First-principles data

Formula	Symmetry	Method	Remark	K$_{0}$ [GPa]
Co$_{3}$Ag$_{2}$Al	C2/m, monoclinic	EAM (force field)	-	141
Tl$_{3}$AsSeS$_{2}$	Cm, monoclinic	LDA	-	32
Cs2NaScH6	Fm-3m	PET-MAD-S 1.6 (machine-learned potential)	-	20
Zr$_{2}$I$_{5}$Cl	Amm2, orthorhombic	PET-OMat-S+D3(BJ) (machine-learned potential)	-	14
Co$_{3}$Al$_{2}$Si	P4/mmm, tetragonal	GGA-PBEsol	-	204
SrZnO$_{2}$	P3$_{1}$21, trigonal	r²SCAN	-	103
Ag$_{2}$SiSeTe$_{2}$	Cmc2$_{1}$, orthorhombic	PET-OMAD-S (machine-learned potential)	-	47
Pd$_{5}$Al$_{2}$	C2/c, monoclinic	PET-MAD-S 1.6 (machine-learned potential)	-	140
ScCrW4	Cm	PET-OMat-S (machine-learned potential)	-	214
BaGeAsP	I2$_{1}$2$_{1}$2$_{1}$, orthorhombic	SOGGA11	-	41
Na$_{2}$RaSnSe$_{4}$	I$\bar{4}$2m, tetragonal	GGA-PBEsol	-	28
Ag$_{2}$ZnSi$_{2}$	C2/m, monoclinic	PET-OMAD-S (machine-learned potential)	-	93
La2Co3RhPt6	C2/m	GGA-PBEsol	not the ground state	173
Mg$_{2}$Fe$_{3}$P	R$\bar{3}$m, rhombohedral	GGA-PBEsol	not the ground state	140
ZnHg$_{3}$Te$_{4}$	Pmn2$_{1}$, orthorhombic	Stillinger-Weber (force field)	-	45
Ta$_{2}$O$_{5}$	C2/m, monoclinic	MACE-MPA-0 (machine-learned potential)	-	70
ScIn$_{2}$Ga$_{2}$N$_{5}$	Cm, monoclinic	GGA-PBEsol	-	155
SrMgSe2	R-3m	GGA-PBEsol	-	54
ordered Zn0.5Hg0.5Se0.125S0.125Te0.75	Cm, No. 8	Stillinger-Weber (force field)	-	50
CoPtCu2	P4mm	EAM (force field)	-	150
Ni7LiCu4	Pmm2	MACE-MPA-0 (machine-learned potential)	-	145
Pt$_{8}$Sn	I4/mmm, tetragonal	SevenNet-l3i5 (machine-learned potential)	-	221
Ru$_{3}$RhAl$_{8}$	Immm, orthorhombic	SevenNet-l3i5 (machine-learned potential)	-	143
Ba$_{2}$SrAg$_{6}$	P6/mmm, hexagonal	GGA-PBEsol	-	40
Sc6Te3S2	C2	PET-OMat-S (machine-learned potential)	-	56
Cd$_{4}$ZnSeTe$_{4}$	I$\bar{4}$m2, tetragonal	Stillinger-Weber (force field)	-	47
Sn$_{3}$Ge$_{2}$Si	I$\bar{4}$m2, tetragonal	PET-OMat-S (machine-learned potential)	-	47
Sr$_{3}$Co$_{2}$O$_{4}$Cl$_{2}$	I4/mmm, tetragonal	MACE-MPA-0 (machine-learned potential)	-	55
CsRbCaCl$_{4}$	I4mm, tetragonal	GGA-PBEsol	-	20
Hf$_{2}$PtSe$_{4}$S$_{2}$	Cm, monoclinic	rev-vdW-DF2	-	35
Ga7AlP4As4	R3m	GGA-PBEsol	-	77
BaCa$_{2}$Mg$_{9}$	R$\bar{3}$m, rhombohedral	MACE-MPA-0 (machine-learned potential)	-	27